DFT results

Antisite Ga on the As sublattice adjacent to a substitutional Mg impurity at the Ga site (Ga(As)–Mg(Ga)) in GaAs (global-minimum configuration found for each charge state) was studied in DD-r²SCAN, where its Ω_rel for q = -1 with E_F at the valence-band maximum equals 11.2 Å^3, its relaxation volume (charge state -1, electron reservoir at the CBM) equals -7.0 Å^3, its formation energy shift per percent of tensile biaxial (001) strain, q = -1, at E_F = E_V equals -60 meV/%, its lowest slope of formation energy vs. tensile strain among defect orientations, uniaxial stress along [110], charge -1, Fermi level at the valence band maximum equals -67 meV/% and its upper limit over orientations of the formation energy vs. tensile strain slope, uniaxial stress along [110], charge -1, Fermi energy at the valence band edge equals 8 meV/%.

A substitutional Al impurity at the Hf site adjacent to a substitutional Ba impurity at the Hf site (Al(Hf)–Ba(Hf)) in m-HfO2 (global-minimum configuration found for each charge state) was studied in r2SCAN (remark: not checked against measurements), where its Ω_rel for q = -3 with E_F at the valence-band maximum equals 17.9 Å^3, its relaxation volume (charge state -3, electron reservoir at the CBM) equals 15.3 Å^3, its formation energy shift per percent of tensile biaxial (001) strain, q = -3, at E_F = E_V equals -285 meV/% and its formation energy change per unit tensile strain under [100] uniaxial stress, q = -3, E_F at the valence band maximum equals -226 meV/%.

C on O's site next to Mg on Al's site in α-Al2O3 (R-3c) (in its lowest form at each charge) was studied in r2SCAN (remark: not checked against measurements), where its Ω_rel for q = -1 with E_F at the valence-band maximum equals 9.9 Å^3 and its relaxation volume (charge state -1, electron reservoir at the CBM) equals 2.0 Å^3.

Within HSE06, interstitial Ru in zinc-blende AlAs (F-43m) (in the lowest form on its migration path) (remark: not checked against measurements) is found to have a relaxation volume ΔV_rel of the 0 charge state of 5.5 Å^3.

A C interstitial defect (C(i)) in GaP (in the energetically most favorable arrangement on its migration route) was studied in r2SCAN (remark: not checked against measurements), where its Ω_rel for q = +2 with E_F at the valence-band maximum equals 15.3 Å^3 and its relaxation volume (charge state +2, electron reservoir at the CBM) equals 9.1 Å^3.

Within HSE06, a substitutional Ga impurity at the Si site adjacent to a H interstitial defect (Ga(Si)–H(i)) in 4H-SiC (global-minimum configuration found for each charge state) (remark: the pair may not be bound; not checked against measurements) is found to have an Ω_rel for q = -2 with E_F at the valence-band maximum of 7.5 Å^3, a relaxation volume (charge state -2, electron reservoir at the CBM) of 6.8 Å^3, a formation energy shift per percent of tensile biaxial (001) strain, q = -2, at E_F = E_V of -99 meV/%, a lowest slope of formation energy vs. tensile strain among defect orientations, uniaxial stress along [100], charge -2, Fermi level at the valence band maximum of -43 meV/% and an upper limit over orientations of the formation energy vs. tensile strain slope, uniaxial stress along [100], charge -2, Fermi energy at the valence band edge of -37 meV/%.

Within DD-r²SCAN, a substitutional F impurity at the O site adjacent to a substitutional La impurity at the Zr site (F(O)–La(Zr)) in HfZrO4 (Pc) (atomically ordered alloy, global-minimum geometry for each charge state q) (remark: not checked against measurements) is found to have a relaxation volume ΔV_rel of the 0 charge state of 13.1 Å^3, a slope of the defect formation energy versus biaxial strain in the (001) plane (tensile positive) for charge state 0 of -252 meV/% and a ∂E_form/∂ε for [100] uniaxial loading with free lateral relaxation, tensile strain positive, charge 0 of -73 meV/%.

A substitutional S impurity at the N site adjacent to a substitutional Si impurity at the B site (S(N)–Si(B)) in c-BN (global-minimum configuration found for each charge state) was studied in DD-r²SCAN (remark: not checked against measurements), where its relaxation volume ΔV_rel of the 0 charge state equals 19.0 Å^3, its biaxial strain coefficient of the defect formation energy ((001) plane, tensile positive), lowest value over all orientations, charge state 0 equals -847 meV/%, its largest (most positive or least negative) strain derivative of the formation energy among defect orientations, (001) biaxial tension, q = 0 equals -595 meV/%, its rate of change of the formation energy with uniaxial-stress tensile strain along [110], q = 0, lowest value over orientations equals -516 meV/% and its highest slope of formation energy vs. tensile strain among defect orientations, uniaxial stress along [110], charge 0 equals -242 meV/%.